formula & method & interface energy [J/m²] \\
\hline
La3In contact to CdTe(001) & DFT-r2SCAN & -2.03 \\
VZn3 contact to 6H-SiC(000-1) & DFT-r2SCAN & 1.61 \\
Hf3Si2 contact to Si(111) & DFT-r2SCAN & 1.03 \\
YSe on Si(001) & DFT-r2SCAN & 0.46 \\